Computed values

r2SCAN meta-GGA run on amorphous In-Ga oxide (In:Ga = 1:1), O atom (neighbours Ga at 1.95 Å (which has 5 O), Ga at 2.11 Å (4 O), In at 2.18 Å (4 O), In at 2.32 Å (6 O); 2.69 Å from the defect) at an O vacancy with one H 3.1 Å away (charge 0; as H on metal; the missing O was bonded to 1 In and 2 Ga; the metals nearest to the vacant site are Ga at 1.9 Å, Ga at 2.2 Å, In at 2.2 Å, Ga at 2.6 Å and Ga at 3.5 Å) (remark: not checked against measurements; a learned potential made the glass; it may ionize in a larger cell; this form is never the stable one in HSE06) finished: oxygen-17 isotropic hyperfine coupling (HFC) = -124 MHz, smallest-magnitude principal value of the ¹⁷O hyperfine tensor = -107 MHz, ¹⁷O hyperfine principal value (intermediate in magnitude) = -108 MHz, principal value of A(¹⁷O) with the largest magnitude = -157 MHz
GGA-PBEsol run on α-cristobalite SiO2(101) with 4.9 single silanols per nm², band of the bend of OH bonded to Si (mixed with the Si-O stretch of OH bonded to Si; motion of the slab's own bonds; 2 modes per cell) at the reacting site after the step O-HfI3* + H → O-HfI2* + HI (earlier: HfI4 binds at O-H and loses I as HI), 1.6 nm² cell (remark: such values missed their lab check in r2SCAN+rVV10; the product may have lower forms) finished: intensity-weighted band centre (harmonic) = 903 cm-1
PBEsol ΔSCF on r²SCAN geometries run on zinc-blende InP (F-43m), N on P's site next to a vacancy of P, charge -1, atom: N with 4 In at 2.22 to 2.28 Å, part of the defect (remark: such values missed their lab check; one k-point can split like atoms by about 0.3 eV) finished: N 1s XPS chemical shift vs. N on the P site (q = 0) = -0.48 eV
PBE0-D3(BJ)/SMD//B3LYP-D4 run on aqueous reaction SiF3-NHSiH3 + HF2⁻ (Si–N scission, SiN_x cluster model), microsolvated by 6 extra waters, 1 mol/L etchant, associative route, not the most favorable path found (remark: this method missed its lab check; the vibrations don't confirm a saddle; ωB97M-V's Si-N barriers are far below those from measured etch rates) finished: Δ‡G at 25 °C (greatest increase from the reactants or any preceding local minimum) = 32.7 kJ/mol
LAK on r²SCAN geometries run on GaSb:Sn (F-43m, N_Sn = 5.5×10²⁰ cm⁻³, 3.12% of Ga sites), neutral dopants in a periodic supercell, lattice constants fixed at the undoped r2SCAN+rVV10 values, without SOC (remark: not checked against measurements; the sampled k-points may miss some valleys) finished: Fermi energy measured from the bottom of the conduction band in the dopant-free host with as many added electrons and a uniform neutralizing background = 0.462 eV
PBEsol on HSE06 geometries run on amorphous HfO2 film on amorphous In2O3, O vacancy (charge +2; at the interface; nearest its centre are O at 1.9 Å, O at 2.0 Å and O at 2.3 Å) in a stack (remark: atoms' shifts narrowly missed their lab check; one small model of the interface; includes a wider rearrangement of the stack) finished: change in initial-state O 1s binding energy caused by the defect at one atom 1.9 Å from its centre = 0.90 eV, change in initial-state O 1s binding energy caused by the defect at one atom 2.0 Å from its centre = 0.49 eV, change in initial-state O 1s binding energy caused by the defect at one atom 2.3 Å from its centre = 0.66 eV, change in initial-state Hf 4f binding energy caused by the defect at one atom 2.3 Å from its centre = 0.39 eV, change in initial-state Hf 4f binding energy caused by the defect at one atom 2.4 Å from its centre = 0.42 eV, change in initial-state Hf 4f binding energy caused by the defect at one atom 2.5 Å from its centre = -0.08 eV
CCSD(T)//ωB97X-D3(BJ) run on protolytic elimination of HCl from BCl3 + HBr to form BBrCl2 in the gas phase finished: ΔH_r(T = 298 K) = 9.0 kJ/mol
r2SCAN meta-GGA run on hydrogen interstitial defect in a-In-Sn-O, In/Sn = 1/1 (remark: a learned potential made the glass; not checked against measurements; leaves out levels buried in the valence band; some of its traps are shallow in r2SCAN, and may ionise in a larger cell) finished: standard deviation over sites of the occupied Kohn-Sham defect level, charge -1, hydroxyl beside two trapped electrons = 0.24 eV
optB88-vdW//rev-vdW-DF2 run on reaction Al(CH3)2(Cp)* → Al(CH3)(Cp)* + CH3* on Al-terminated NiAl(100) (remark: this method puts whole depositions too far uphill; an adsorbate's ring lies on the surface, and has nearly left its metal) finished: reaction energy at infinite separation of the adsorbed species = -0.32 eV
RPBE on rescaled r²SCAN geometries run on HfN (Fm-3m), isolated 0.9 nm thick (100) slab, at 300 K, for charge transport in the [011] direction in a slab of 4 atomic planes (remark: not checked against measurements) finished: ballistic electrical conductance per unit width with a rigid -0.2 eV shift of the Fermi level = 10.4 G₀/nm, ballistic electrical conductance per unit width with a rigid -0.1 eV shift of the Fermi level = 11.9 G₀/nm, ballistic electrical conductance per unit width with a rigid +0.1 eV shift of the Fermi level = 13.4 G₀/nm, ballistic electrical conductance per unit width with a rigid +0.2 eV shift of the Fermi level = 14.2 G₀/nm
r2SCAN meta-GGA run on 4H-SiC (P63mc), Ca on C's site, 4H polytype, hexagonal (h) C site, charge +2, Ca relaxed off the site (remark: rough, as its electronic state depends on the k-points) finished: Ca–Si distance for the 2 nearest Si atoms among the neighbors of Ca and of its initial site = 2.41 Å, Ca–Si bond-stretching force constant k (2 closest Si among the neighbours of Ca and of its original site) = 11.3 eV/Å², Ca–C distance for the 2 nearest C atoms among the neighbors of Ca and of its initial site = 2.49 Å, Ca–C bond-stretching force constant k (2 closest C among the neighbours of Ca and of its original site) = 2.7 eV/Å², Ca–C distance (3rd to 4th nearest C among the neighbors of Ca and of its initial site) = 2.56 Å, stretching constant k(Ca–C) for the 3rd–4th nearest C among atoms neighboring Ca or its starting site = 1.9 eV/Å²
r2SCAN meta-GGA run on a-Ga-Zn-O (cation ratio Ga:Zn = 1:1), Zn atom (with a share of the trapped electrons; neighbours O at 1.89 and 2.01 Å; nearest metal Ga at 2.32 Å; 2.31 Å from the defect) at interstitial H (charge -1; as a hydroxyl; nearest metals Zn at 2.3 Å, Zn at 2.4 Å, Ga at 2.6 Å, Zn at 2.9 Å and Ga at 2.9 Å) (remark: not checked against measurements; a learned potential made the glass; metals trap two of the electrons; includes a lasting rearrangement of the glass; without the cell's charged background, about 0.2 eV higher per unit of positive charge; with the core hole its sign may differ) finished: ΔE_B(Zn 1s, initial state) with respect to the pristine-film Zn average = 1.20 eV, Zn 1s binding energy shift without final-state effects, relative to the same atom in the absence of the defect = 0.96 eV
HSE06 hybrid DFT run on rutile GeO2 (P42/mnm), N on O's site next to N on O's site, charge 0, spin 1, about C2h symmetry, nucleus: Ge with 5 O at 1.86 to 1.92 Å and 1 N at 1.91 Å, 1.91 Å from the atom with the most spin, mean of 4 alike (remark: the isotropic part lacks core polarization) finished: germanium-73 hyperfine tensor eigenvalue closest to zero = 9.43 MHz, ⁷³Ge hyperfine principal value A_2 (ordered by magnitude) = 9.47 MHz, principal ⁷³Ge HFCC of greatest magnitude = 10.2 MHz
r²SCAN+rVV10 run on Pca2₁ HfO2 with 6.25% Ba on cation sites, compensated by vacancies on 3.12% of O sites, (001)-oriented film at -2% biaxial strain, single Hf30Ba2O62 special quasirandom structure, lowest unconstrained polarization-switching path found for 32 formula units finished: transition-state cell volume normalized per cation site = 32.85 Å3, theoretical energy band gap (at the transition state) = 4.31 eV
rev-vdW-DF2 run on (0001) face of beta-Si3N4 carrying 6.0 NH2 sites and 6.0 NH sites per nm², band of the bend of NH bonded to two Si (the highest in wavenumber of 3 such; one mode per cell) at the reacting site before the step N-HfCl3* + NH3 → N-HfCl2(NH2)* + HCl (earlier: HfCl4 binds at N-H and loses Cl as HCl), 1.5 nm² supercell (remark: such values missed their lab check in r2SCAN+rVV10) finished: band position (harmonic approximation) = 1187 cm-1
r²SCAN with semicore states run on a-Ga-Zn-O (cation ratio Ga:Zn = 1:2), Zn atom (bonded to 4 O at 1.88 to 2.12 Å), defect-free quenched configuration #3 (remark: such values missed their lab check; a learned potential made the glass) finished: C_Q (e²qQ/h) of ⁶⁷Zn = 29.7 MHz